Computed values

r2SCAN meta-GGA predicts that an aluminum dopant on a zirconium site complexed with a calcium dopant on a zirconium site (Al_Zr–Ca_Zr) in monoclinic ZrO2 (P21/c, #14) (charge -3, atom: Ca with 7 O at 2.22 to 2.49 Å, part of the defect) has a Ca Bader charge q (ground state) of 1.57 e. r2SCAN+rVV10 gives one Ca atom on a substrate-free 1T-PtSe2 single layer with an isolated Se vacancy in the upper atomic plane of Se (where it lands from below) a Bader charge of Ca of 1.47 e, a Hirshfeld spin moment of Ca of 0.00 Bohr magnetons, a net spin moment of 0.0 Bohr magnetons, a minimum Ca–Se distance of 2.72 Å and a minimum Ca–Pt distance of 2.83 Å.